r2SCAN+rVV10 predicts that Ru5CoAl6 [Cmmm] has a density of states within about 0.4 eV of the Fermi level of 0.703 states/eV per atom.
r2SCAN+rVV10 predicts that the ordered CaCuAs0.5Sb0.5 (11-20) surface [P-6m2] (8.6 Å thick layer) has an ionization energy of 4.0 eV.
hybrid DFT (HSE06) gives the MgZr2 (10-11) surface [C2/m] (10.9 Å thick layer) a density of states within about 0.2 eV of the Fermi level of 0.738 states/eV per atom.
r2SCAN+SOC gives the ScZrRuGa (110) surface [P4mm] (9.2 Å thick layer) a work function of 4.2 eV.
DFT-PBEsol gives Si_Ge in ordered LiSn0.5Ge0.5S2 [Cm] (site fraction 1/4) a substitution energy of -1.0 eV.
r2SCAN+SOC predicts that the SrPt2CuGa (100) surface [I-4m2] (6.3 Å thick layer) (remark: doubtful) has a density of states within about 0.2 eV of the Fermi level of 0.343 states/eV per atom.
r2SCAN+rVV10 predicts that the (100) surface of ZrPd2Cu [I4/mmm] (7.9 Å film) has a density of states within about 0.2 eV of the Fermi level of 0.871 states/eV per atom.
DFT (r2SCAN) predicts that N_O in cubic rhenium(VI) oxide [Pm-3m] (x_N = 8.33%) has a density of states within about 0.4 eV of the Fermi level of 0.192 states/eV per atom.